InTaO4 (P21/c)
functional: r²SCAN
formation enthalpy: -2.60 eV atom⁻¹

VNb3 (No. 225)
functional: r²SCAN
electronic DOS in a window of about ±0.2 eV centered on the Fermi energy: 1.503 states/eV per atom
⟨vF⟩: 4.612 10⁵ m/s
free-carrier plasma energy averaged over all directions: 7.982 eV
direction-averaged ρλ: 4.332 10⁻¹⁶ Ω m²

Co2Mn3O8 (No. 186)
functional: PBEsol
remark: not the ground state
elastic stiffness coefficient c44: 78.36 GPa
ω_max(Γ) of the simulation cell: 678.7 1/cm
largest single-site spin moment (m_max): 2.308 Bohr magnetons
Hill-averaged Poisson ratio: 0.315
speed of sound (longitudinal, polycrystalline): 7.539 km/s
aggregate shear-wave velocity VS: 3.920 km/s

Rh2InSn (No. 123)
functional: LDA
average volume per atom: 16.1 A^3/atom

SrSn5 (P6/mmm)
functional: MACE-MPA-0 (machine-learned potential)
remark: without LO-TO splitting
top zone-centre optical mode: 129 1/cm

calcium thioaluminate (No. 97)
functional: r²SCAN
elastic Debye temperature θD: 385.5 K

rhombohedral bismuth telluride, uniaxially strained by -3% along [11-20]
functional: r²SCAN+D3(BJ)
energy difference ΔE with respect to the unstrained lattice: 5.292 meV/atom
tension-positive uniaxial stress: -1.637 GPa

Ti4PtLi (No. 123), (110) plane strained biaxially by -2.4%
functional: PET-OMat-S (machine-learned potential)
average volume per atom: 16.4 A^3/atom

SnHfSi2O8 (No. 65)
functional: LDA
orientationally averaged effective hole mass (harmonic average): 1.508 m_e

AgCuTlInSe4 (No. 82)
functional: B3LYP
calculated minimum direct energy gap: 0.375 eV

MgZnSSe (No. 115), +3% biaxial (001) strain at constant perpendicular cell length
functional: PBEsol
static relative permittivity: 9.1

Na3AuI2 (No. 139)
functional: r²SCAN
formation enthalpy: -1.09 eV atom⁻¹

RuCd2 (I4/mcm), on the lattice of RuSn2
functional: HISS
calculated band gap: 0.00 eV

indium(III) oxide (No. 160)
functional: DD-RSH-CAM
calculated minimum direct energy gap: 3.159 eV
measured: In2O3 (cubic, Ia-3): band gap 2.8 eV (direct)

AlInGa4P2As4 (No. 21)
functional: PET-OMat-S+D3(BJ) (machine-learned potential)
Voigt–Reuss–Hill shear modulus: 37.59 GPa
E_VRH: 95.37 GPa
ω_max(Γ) of the simulation cell: 379.3 1/cm
energy relative to the composition-weighted average of InGa2PAs2 and AlGa2PAs2 in their I-4m2 forms: 0.357 meV/atom
Hill-averaged Poisson ratio: 0.269
Vickers hardness (empirical model): 5.676 GPa

Hf2AlSi2 (No. 71), (010) plane strained biaxially by +0.8%
functional: r²SCAN
distance from hafnium to the furthest atom in its first coordination sphere: 3.436 Å
relative change in the (010) interplanar spacing: -0.783 %

MgCdSSe (No. 156), (0001) plane strained biaxially by -0.5%
functional: r²SCAN
energy difference ΔE with respect to the unstrained lattice: 0.437 meV/atom
mean in-plane normal stress in the tension-positive convention: -0.456 GPa

Ti2RuSi2 (No. 71), (001) plane strained biaxially by -0.8%
functional: r²SCAN
electronic DOS in a window of about ±0.2 eV centered on the Fermi energy: 0.595 states/eV per atom
energy difference ΔE with respect to the unstrained lattice: 2.763 meV/atom
mean in-plane normal stress in the tension-positive convention: -3.885 GPa

K2LaBiS4 (No. 10)
functional: SevenNet-l3i5 (machine-learned potential)
formation enthalpy: -1.37 eV atom⁻¹

CaPb3Se4 (No. 65)
functional: HSE06
calculated band gap: 1.02 eV

MoAl2 (Cmcm)
functional: LAK
calculated band gap: 0.00 eV
measured: MoAl2 (phase not stated): band gap 0 eV (metallic, no gap)

Sn2Ge4Se2Te3S (No. 8)
functional: HSE06
formation enthalpy: -0.16 eV atom⁻¹

MgTiCuIn (P4mm)
functional: r²SCAN
electronic DOS in a window of about ±0.2 eV centered on the Fermi energy: 0.707 states/eV per atom
⟨vF⟩: 2.990 10⁵ m/s
free-carrier plasma energy averaged over all directions: 3.522 eV
ωp (basal plane): 3.487 eV
c-axis Drude plasma frequency: 3.591 eV
direction-averaged ρλ: 15.17 10⁻¹⁶ Ω m²

Sr4Ga6O12Te (No. 217)
functional: PBEsol
compression modulus: 78 GPa